Simulation summary

Calculations on HfSnO3 in Pbam, orthorhombic with DFT-HSE06 yield a calculated bandgap of 3.34 eV.

With r2SCAN+U+rVV10, we obtain for NiGeO3 in R-3, rhombohedral a density ρ of 6.23 g/cm3.

Calculations on PtTe in R-3m, rhombohedral with r2SCAN+rVV10 yield an interlayer sliding barrier of 12.51 meV Å⁻² and an interlayer slip barrier (harder-to-shear interface if there are two) of 12.51 meV Å⁻².

Calculations on Zr4ZnSi in P4/mcc with DFT-r2SCAN yield a bulk modulus of 116 GPa.

With DFT-r2SCAN, we obtain for an isolated W solute atom in Ti3NbN4 in Pm-3m, cubic a dissolution energy of tungsten of 0.58 eV, a solution energy of W referenced to its chemical potential at saturation of 0.58 eV and a lattice volume change per dissolved tungsten atom of -1.7 Å^3.

Calculations on Ga4TeSe3 in P63mc with r2SCAN+rVV10 yield a density ρ of 5.15 g/cm3, an E_compound − E_competing phases of 25 meV per atom and a cohesive energy Ec of 3.43 eV/atom.

Calculations on Ag3BiSe4 in C2/m, monoclinic with r2SCAN+rVV10 yield an enthalpy of formation of -0.19 eV/atom.

Calculations on Na2Ni3O5 in P-1, triclinic with r2SCAN+U+rVV10 yield a net magnetization of 0.00 μB per atom.

Calculations on SmIrIn2 in Cmcm with r2SCAN+rVV10, for its lowest face yield a specific surface energy of 1.18 J/m² and a Φ of 3.30 eV.

With the study of a defect (r2SCAN, against HSE06's band edges, with one trapped carrier's self-interaction removed), we obtain for a Li_i center in strontium orthogermanate in Pna2_1, orthorhombic a formation energy of the defect with the Fermi level at mid-gap, under growth conditions that favour it of -0.07 eV and an energy to form the interstitial from its elemental reservoir at a mid-gap Fermi level of -1.36 eV.

Calculations on barium calcium tungstate in I4/m, tetragonal with r2SCAN (on a learned potential's structures, which DFT didn't relax again where its forces were small, with any size correction from that potential's own relaxations) (remark: here with no correction for the supercell's size) yield an interstitial Cu migration barrier along the lowest-energy path of 1.093 eV.

With r2SCAN+rVV10, we obtain for CaPbTe2 in I4_1/amd, tetragonal a net magnetization of 0.00 μB per atom.

Calculations on CuSi64 in R-3m with DFT-r2SCAN yield a mean atomic volume of 20.0 Å³/atom.

With PET-MAD, on structures that it relaxed and DFT didn't, we obtain for SrPdIn2(110) surface in Cmcm, orthorhombic (remark: on (110), next to Pd) an activation energy for dissociative chemisorption of H2(g) (ML potential energies and geometries) of 0.25 eV, a H2 dissociation barrier from the adsorbed state, with energies and relaxed structures from a machine-learned interatomic potential of 0.40 eV and a MLIP transition-state energy for H2 dissociation on MLIP-relaxed structures of 0.25 eV.

Calculations on Ba2ZnTeO6 in Fm-3m, cubic with DFT-PBEsol yield a mean atomic volume of 13.3 Å³/atom.

Calculations on NaTlTe in Pnma, orthorhombic with r2SCAN+rVV10 yield an enthalpy of formation of -0.71 eV/atom.

Calculations on Ta3O6N in Cm, monoclinic with DFT-HSE06 yield a mean atomic volume of 13.7 Å³/atom.

Calculations on the (100) surface of Mg2WPd9 in P4/mmm with DFT-r2SCAN yield a surface energy of 1.80 J/m².

Calculations on CsBiNb2O7 in Pmc21 with DFT-HSE06 yield a calculated direct band gap of 4.11 eV.

With DFT-r2SCAN, we obtain for Hf2TiN2 in P6_3mc, hexagonal a shear modulus μ of 110 GPa and a Young's modulus E of 281 GPa.

Calculations on Hf4AlP(211) surface in I422, tetragonal with r2SCAN+rVV10 yield a surface energy of 2.32 J/m².

Calculations on Pd5Sn in Cmme, orthorhombic with DFT-r2SCAN yield an enthalpy of formation of -0.35 eV/atom.

With r2SCAN, for its lowest face, we obtain for Gd2Pt2Cd in P4/mbm, tetragonal a specific surface energy of 1.06 J/m² and a Φ of 3.31 eV.

Experimentally, Ta2O5 (phase not stated) has a shear modulus of 58 GPa (effective C44 of textured sputtered film, surface acoustic waves) and a Young's modulus of 144 GPa (film, dual ion beam sputtered, after annealing). With r2SCAN+rVV10, we obtain for B-tantalum(V) oxide a shear modulus μ of 79 GPa and a Young's modulus E of 199 GPa.